{"formula": "decomposition of MoBr₄(g) into Mo(s) and 2 Br₂(g)", "xc": "CCSD(T) with measured sublimation enthalpies", "enthalpy of reaction at 298 K [eV]": 2.12}
{"formula": "the product complex of the gas-phase oxygen transfer RhCp + N2O → RhOCp + N2", "case": "triplet", "xc": "ωB97X-D3(BJ)", "molar entropy at 298 K and 1 bar referenced to the isolated reactants [J/(mol K)]": -126.1, "Rh–N bond length (additional bond between the reactants) [Å]": 2.05, "Mayer bond order for the additional inter-reactant Rh-N bond": 0.36, "Hirshfeld partial charge summed over the first reactant's atoms [e]": 0.27, "total spin population on the atoms of the first reactant": 1.01}
{"formula": "gas-phase ion-pair formation e⁻ + Ir(hfac) → Ir⁺ + hfac⁻ + e⁻", "case": "hfac: hexafluoroacetylacetonato", "xc": "B2GP-PLYP-D3(BJ)//ωB97X-D3(BJ)", "remark": "not checked against measurements; includes a large, rough spin-orbit shift; a ground state's spin is unsure", "thermodynamic energy threshold E_thr at 0 K [eV]": 8.37}
{"formula": "ruthenium at the coincidence-lattice interface between the (001) faces of Cu and TiN", "case": "one solute atom per 0.83 nm², matched at 13:9 surface cells, rotated by 33.7°, TiN strained by 1.5% and 1.5%", "xc": "PBEsol", "remark": "not checked against measurements; an idealized interface, with no sites tried inside the TiN", "segregation energy at the most stable site, relative to a substitutional site in bulk Cu (negative = favorable segregation) [eV]": -0.95}
{"formula": "hexagonal GaN (P63mc) with Si substituting for 2.78% of the N atoms (1.2×10²¹ cm⁻³)", "case": "periodic array of neutral dopants, at the undoped r2SCAN lattice, no spin-orbit coupling", "xc": "HSE06 on r²SCAN geometries", "remark": "not checked against measurements; the valence band edge is ill-defined", "calculated mean energy of the lowest minority-spin impurity band in the gap (above the valence band edge) [eV]": 0.83, "calculated bottom of the lowest minority-spin impurity band in the gap (above the valence band edge) [eV]": 0.75, "calculated top of the lowest minority-spin impurity band in the gap (above the valence band edge) [eV]": 0.86, "occupied fraction of the lowest minority-spin defect band inside the band gap [%]": 100, "share on Si of the lowest minority-spin impurity band in the gap [%]": 23, "weight of the lowest minority-spin in-gap impurity band on the atoms neighboring Si [%]": 28}
{"formula": "gas-phase dissociation AuCl(CNMe) → AuCl + CNMe", "case": "CNMe: methyl isocyanide", "xc": "r²SCAN-D4//ωB97X-D3(BJ)", "remark": "not checked against measurements", "energy required to break the bond at T = 0 K [eV]": 3.14}
{"formula": "the reaction cyclo[CCHCHCHCHCH]* → cyclo[CCCHCHCHCH]* + H* on Ru(0001)", "xc": "RPBE//rev-vdW-DF2", "forward activation barrier from the adsorbed reactant [eV]": 0.61}
{"formula": "gas-phase dissociative electron attachment e⁻ + TiF2(NMe2)2 → TiF2(NMe2)⁻ + NMe2", "xc": "r²SCAN-D4//ωB97X-D3(BJ)", "remark": "not checked against measurements; a ground state's spin is unsure", "thermodynamic energy threshold E_thr at 0 K [eV]": 2.83}
{"formula": "substrate-free HfO₂ film 5 cation layers thick, cut parallel to the (1̄11) plane of the monoclinic P21/c crystal", "case": "at -3% biaxial strain, bare", "xc": "one-shot HSE06 on r²SCAN+rVV10 orbitals and geometries", "remark": "this method missed its lab check; the k-mesh can miss a band edge", "IP (bulk VBM, average of both sides) [eV]": 8.40}
{"formula": "wz-ZnO:Na,Al with 16.7% Na and 16.7% Al as percentages of all cation sites", "case": "stress-free, one quasi-random Zn32Na8Al8O48 cell", "xc": "r²SCAN+rVV10", "remark": "not checked against measurements", "k_t² [%]": 10.2}
{"formula": "gallium zinc oxide (amorphous, 2 Ga per 1 Zn)", "case": "O atom (bonded to 2 Ga and 1 Zn; 3.94 Å from the defect) at an O vacancy holding one H (charge -1; as H on metal; the missing O was bonded to 3 Ga; nearest metals Ga at 1.4 Å, Ga at 1.6 Å, Ga at 2.2 Å, Ga at 3.4 Å and Zn at 3.4 Å)", "xc": "r²SCAN", "remark": "not checked against measurements; a learned potential made the glass; metals trap two of the electrons, and in HSE06 such forms are almost never as stable as charge +1; without the cell's charged background, about 0.2 eV higher per unit of positive charge; with the core hole its sign may differ", "initial-state O 1s core-level binding energy shift relative to the O average in the defect-free film [eV]": -0.66, "change in the atom's initial-state O 1s binding energy on introducing the defect [eV]": -0.23}
{"formula": "indium gallium oxide (amorphous, 3 In per 1 Ga)", "case": "O atom (bonded to 2 In and 1 Ga; 3.43 Å from the defect) at interstitial H (charge -1; as a hydroxyl; nearest metals In at 2.6 Å, Ga at 2.8 Å, Ga at 2.8 Å, In at 2.9 Å and Ga at 3.0 Å)", "xc": "r²SCAN", "remark": "such values missed their lab check; a learned potential made the glass; it may ionize in a larger cell; metals trap two of the electrons, and in HSE06 such forms are almost never as stable as charge +1; the sign means little, as η is near 1", "¹⁷O C_Q [MHz]": 4.05, "asymmetry parameter of the nuclear quadrupole interaction": 0.91}
{"formula": "magnesium oxide (MgO)", "sg": "#225", "case": "cleavage along the (311) plane, with a stepped cut in a cell of 5.14 × 5.93 Å at 107°", "xc": "HSE06 on r²SCAN geometries", "remark": "not checked against measurements; may depend on the slab's thickness; may be of another magnetic state", "relaxed work of separation W_sep for the lowest-energy structure found with r2SCAN (both surfaces combined) [J m⁻²]": 4.45}
{"formula": "bare W(110) slab", "case": "Mo atom (bonded to 5 Cl, and to 2 W of the surface) of intact adsorbed MoCl5, coverage 0.88 per nm²", "xc": "r²SCAN ΔSCF on r²SCAN+rVV10 geometries", "remark": "its lab check passed, but had no case like this; may be in another magnetic state; its calibration, in a metal, may not carry over; at best metastable, as a reacted form is lower; less sure for a transition metal in a compound", "Mo 3d5/2 BE (vs. EF, one-point calibration to experiment) [eV]": 227.90}
{"formula": "the gas-phase ion-pair formation e⁻ + PMe2(NHtBu) → PMe(NHtBu)⁺ + CH3⁻ + e⁻", "xc": "PBE0-D3(BJ)//ωB97X-D3(BJ)", "remark": "not checked against measurements", "thermodynamic energy threshold E_thr at 0 K [eV]": 9.14}
{"formula": "surface-chlorinated α-Al₂O₃(0001) with terminal Cl and bridging OH coverages of 5.1 and 5.1 nm⁻², respectively", "case": "etch step *AlCl + *OH + HF(g) + HF(g) → *AlCl-F + HF(g) + H2O(g) (HF turning OH into H2O, with a second HF as the proton's relay), 1.37 nm² cell", "xc": "transition-state theory on r²SCAN+rVV10", "remark": "not checked against measurements", "log10(k/s⁻¹) for barrier crossing from the adsorbed state at 25 °C": -9.5, "log10(k/s⁻¹) for barrier crossing from the adsorbed state at 250 °C": -0.3, "log10(k/s⁻¹) for barrier crossing from the adsorbed state at 600 °C": 4.4}